Calculations on NH₂/NH₃-terminated GaN(0001) (3:1, one ligand on every top Ga) after HF adsorption at 1.0 nm⁻² (surface unit cell of 1.05 nm²) with HSE06//r2SCAN+rVV10 (remark: the polar slab has an unscreened field) yield a highest occupied level of the slab's upper half (relative to vacuum) of -5.71 eV and a lowest unoccupied level of the slab's upper half (relative to vacuum) of -1.48 eV. Calculations on the dimer-reconstructed Ge(100)-(2×1) surface with each dimer atom capped by one H (surface unit cell of 1.28 nm²) with r2SCAN+rVV10 yield a highest occupied level of the slab's upper half (relative to vacuum) of -4.92 eV and a lowest unoccupied level of the slab's upper half (relative to vacuum) of -3.54 eV.